First-principles data

1. TaC (Fm-3m), randomly distributed substitutional Si on Ta sites, defect-to-lattice-site ratio 5.8:100, corresponding to 12% of the tantalum positions: LDA on PBEsol geometries g(E<sub>F</sub>), electronic density of states per atom at the Fermi level 0.28 states/(eV atom)
2. Cu (Fm-3m), substrate-free layer, 1.14 nm thick, parallel to the (110) plane, 9-layer slab: RPBE on rescaled r²SCAN geometries g(E<sub>F</sub>), electronic density of states per atom at the Fermi level 0.299 states/(eV atom)
3. TaSi<sub>2</sub> (P6<sub>2</sub>22), randomly distributed substitutional Si on Ta sites, defect-to-lattice-site ratio 5.8:100, corresponding to 17% of the tantalum positions: LDA on PBEsol geometries (remark: many defects may have changed form on relaxing) g(E<sub>F</sub>), electronic density of states per atom at the Fermi level 0.31 states/(eV atom)
4. Al (Fm-3m), free-standing 0.46 nm diameter [110] nanowire, 3 atoms per repeat: PBEsol on rescaled r²SCAN geometries g(E<sub>F</sub>), electronic density of states per atom at the Fermi level 0.939 states/(eV atom)
5. TiSi<sub>2</sub> (Fddd), randomly distributed substitutional P on Si sites, defect-to-lattice-site ratio 2.9:100, corresponding to 4% of the silicon positions: LDA on PBEsol geometries g(E<sub>F</sub>), electronic density of states per atom at the Fermi level 0.36 states/(eV atom)
6. Ru<sub>80</sub>O<sub>20</sub> as a non-crystalline solid, liquid-quenched: LDA on PBEsol geometries (remark: a learned potential made the glass) total DOS per atom at the Fermi energy 0.87 states/(eV atom)
7. NiSi (Pnma), randomly distributed substitutional Pt on Ni sites, defect-to-lattice-site ratio 3.1:100, corresponding to 6% of the nickel positions: DFT-PBEsol g(E<sub>F</sub>), electronic density of states per atom at the Fermi level 0.28 states/(eV atom)
8. WSi<sub>2</sub> (I4/mmm), randomly distributed O interstitials, N<sub>defects</sub>/N<sub>sites</sub> = 5.8/100: LDA on PBEsol geometries g(E<sub>F</sub>), electronic density of states per atom at the Fermi level 0.12 states/(eV atom)
9. Ru<sub>2</sub>Al<sub>3</sub> (I4/mmm), chemical (antisite) disorder, degree of long-range order η = 0.75, 1 for perfect order, 0 for a random alloy: DFT-PBEsol (remark: run without spin, though such a defect may be magnetic) g(E<sub>F</sub>), electronic density of states per atom at the Fermi level 0.44 states/(eV atom), energy per atom relative to the perfect crystal 0.179 eV per atom
10. IrAl (Pm-3m), substrate-free layer, 0.64 nm thick, parallel to the (110) plane, 3-layer slab: PBEsol + non-self-consistent spin-orbit coupling on rescaled r²SCAN geometries g(E<sub>F</sub>), electronic density of states per atom at the Fermi level 0.515 states/(eV atom)
11. CoAl (Pm-3m), substrate-free layer, 1 nm thick, parallel to the (110) plane, 5-layer slab: r²SCAN on rescaled PBEsol geometries g(E<sub>F</sub>), electronic density of states per atom at the Fermi level 0.620 states/(eV atom)
12. W (Im-3m), randomly distributed substitutional Al on W sites, N<sub>defects</sub>/N<sub>sites</sub> = 6.0/100: LDA on PBEsol geometries g(E<sub>F</sub>), electronic density of states per atom at the Fermi level 0.43 states/(eV atom)
13. Nb (Im-3m), isolated [110] nanowire with a diameter of 1.09 nm, made, 24 atoms in one repeat length: RPBE on rescaled r²SCAN geometries (remark: functionals differ widely on its moments) g(E<sub>F</sub>), electronic density of states per atom at the Fermi level 1.02 states/(eV atom)
14. PtAl (P2<sub>1</sub>3), substrate-free layer, 0.98 nm thick, parallel to the (100) plane, 8 atomic layers, both surfaces Al/Pt-terminated and cleaved 0.92 Å above the next Al/Pt layer: PBEsol on rescaled r²SCAN geometries g(E<sub>F</sub>), electronic density of states per atom at the Fermi level 0.328 states/(eV atom)
15. Al3Sc (Pm-3m), free-standing 1.18 nm thick (111) film, 5 atomic layers, with 3.5 N atoms/nm² adsorbed in an ordered layer on the top face: PBEsol on rescaled r²SCAN geometries N(E<sub>F</sub>) per atom of the conductor 0.376 states/(eV atom)
16. W2N (I41/amd), randomly placed N vacancies, 12.0 per 100 lattice sites, or 36% of the N sites: DFT-PBEsol g(E<sub>F</sub>), electronic density of states per atom at the Fermi level 0.53 states/(eV atom)
17. ZrSi<sub>2</sub> (Cmcm), randomly distributed Zr vacancies, defect-to-lattice-site ratio 11.8:100, corresponding to 35% of the zirconium positions: r²SCAN on PBEsol geometries (remark: many defects may have changed form on relaxing; a cell changed shape, which a film might not allow) g(E<sub>F</sub>), electronic density of states per atom at the Fermi level 0.35 states/(eV atom)
18. MoSi<sub>2</sub> (I4/mmm), isolated [100] nanowire with a diameter of 0.8 nm, made, 12 atoms per unit cell, composition Mo<sub>4</sub>Si<sub>8</sub>: PBEsol + non-self-consistent spin-orbit coupling on rescaled r²SCAN geometries g(E<sub>F</sub>), electronic density of states per atom at the Fermi level 0.739 states/(eV atom)
19. CoSi2 (Fm-3m), randomly placed interstitial H atoms, 2.9 per 100 lattice sites: r²SCAN on PBEsol geometries g(E<sub>F</sub>), electronic density of states per atom at the Fermi level 0.28 states/(eV atom)
20. TiSi (Pnma), isolated [100] nanowire with a diameter of 0.76 nm, made, 20 atoms per unit cell, composition Ti<sub>10</sub>Si<sub>10</sub>: PBEsol on rescaled r²SCAN geometries (remark: functionals differ widely on its moments) N(E<sub>F</sub>) (with broadening, E<sub>F</sub> within the gap) 0.644 states/(eV atom)
21. Mo (Im-3m), substrate-free layer, 1.78 nm thick, parallel to the (110) plane, slab of 8 atomic layers, ordered N adlayer (7.1 atoms/nm²) on the top surface: DFT (r2SCAN) N(E<sub>F</sub>) per atom of the conductor 0.604 states/(eV atom)
22. IrSi (Pnma), substrate-free layer, 1.11 nm thick, parallel to the (100) plane, 12 atomic planes, both surfaces ending in Si 1.00 Å above the adjacent Ir plane as cut: PBEsol on rescaled r²SCAN geometries g(E<sub>F</sub>), electronic density of states per atom at the Fermi level 0.552 states/(eV atom)
23. Ir (Fm-3m), randomly distributed N interstitials, N<sub>defects</sub>/N<sub>sites</sub> = 12.0/100: LDA on PBEsol geometries g(E<sub>F</sub>), electronic density of states per atom at the Fermi level 0.91 states/(eV atom)
24. Ta<sub>45</sub>Al<sub>30</sub>C<sub>25</sub> as a non-crystalline solid, liquid-quenched: r²SCAN on PBEsol geometries (remark: some light atoms bonded to each other; a learned potential made the glass) total DOS per atom at the Fermi energy 0.39 states/(eV atom)
25. AuAl (P21/m), randomly placed Al atoms on Au sites, 6.0 per 100 lattice sites, or 12% of the Au sites: DFT-PBEsol (remark: the perfect host distorts too; a cell changed shape, which a film might not allow) g(E<sub>F</sub>), electronic density of states per atom at the Fermi level 0.24 states/(eV atom)
26. Pt (Fm-3m), free-standing 3.05 nm thick (110) film, 22 atomic layers: RPBE on rescaled PBEsol geometries g(E<sub>F</sub>), electronic density of states per atom at the Fermi level 2.27 states/(eV atom)
27. NiAl (Pm-3m), substrate-free layer, 1.29 nm thick, parallel to the (100) plane, 9 atomic layers thick, Al-terminated top and bottom, top side covered with 6.1 ordered H adatoms per nm²: DFT (r2SCAN) N(E<sub>F</sub>) per atom of the conductor 0.496 states/(eV atom)
28. Al<sub>3</sub>Hf (I4/mmm), chemical (antisite) disorder, D0₂₂ structure, long-range order parameter S = 0.75, with 1 for perfect order and 0 for a random alloy: LDA on PBEsol geometries g(E<sub>F</sub>), electronic density of states per atom at the Fermi level 0.43 states/(eV atom), energy per atom relative to the perfect crystal 0.121 eV per atom
29. CoSi (P2<sub>1</sub>3), isolated [100] nanowire with a diameter of 1.08 nm, made, 38 atoms per unit cell, composition Co<sub>19</sub>Si<sub>19</sub>: PBEsol on rescaled r²SCAN geometries (remark: functionals differ widely on its moments) g(E<sub>F</sub>), electronic density of states per atom at the Fermi level 0.645 states/(eV atom)
30. Mo<sub>3</sub>Si (Pm-3n), substrate-free layer, 0.67 nm thick, parallel to the (100) plane, 5 atomic planes, Mo/Si termination top and bottom: PBEsol + non-self-consistent spin-orbit coupling on rescaled r²SCAN geometries g(E<sub>F</sub>), electronic density of states per atom at the Fermi level 0.919 states/(eV atom)
31. Au (Fm-3m), substrate-free layer, 1.86 nm thick, parallel to the (100) plane, 9-layer slab: PBEsol on rescaled r²SCAN geometries g(E<sub>F</sub>), electronic density of states per atom at the Fermi level 0.282 states/(eV atom)
32. Ag (Fm-3m), isolated [100] nanowire with a diameter of 0.46 nm, made, 4 atoms in one repeat length: DFT (r2SCAN) g(E<sub>F</sub>), electronic density of states per atom at the Fermi level 0.589 states/(eV atom)